Task: estimate the HSE result for LiScSnPbO6 (space group R3) (remark: doubtful: it includes the strain energy of another functional's geometry).
Answer: energy of mixing from LiScPb2O6 and LiScSn2O6 in the R3 structure 3.042 meV/atom